Calculated properties

The (100) surface of ZrCo2P2 [I4/mmm] (5.5 Å film) was studied in DFT-PBEsol, where its net magnetization equals 0.0 Bohr magnetons per atom.
Within DFT-PBEsol, a (11-20) surface slab of Ni3GeSi (around 8 Å in thickness, indices relative to the ordered structure's axes, outermost Ge exchanged for V) is found to have a net magnetization of 0.1 Bohr magnetons per atom.